[ωB97M-V//r²SCAN+rVV10] clean GaAs(001) with the β2(2×4) reconstruction, neutral N atom on As's site, 2.55 nm² cell (remark: r2SCAN+rVV10 missed its lab check): segregation energy from the seventh atomic layer to the top atomic layer (negative if favourable) = 0.08 eV, segregation energy from the seventh atomic layer to the third atomic layer (a fourfold site) (negative if favourable) = -0.60 eV, segregation energy from the seventh atomic layer to the third atomic layer (a threefold site next to one anion) (negative if favourable) = 0.33 eV, segregation energy from the seventh atomic layer to the fifth atomic layer (negative if favourable) = -0.32 eV